Compound, Space group, System, Theory, Formation energy [eV]
CoMgO2, Pc, "neutral point defect V_O (next to 3 Co and 1 Mg), 32-atom cell, chemical potentials of the pure elements", DFT-PBEsol, 4.05
tantalum mononitride, P-3m1, "neutral point defect V_Ta, N-rich limit, 36-atom supercell", DFT-PBEsol, 0.48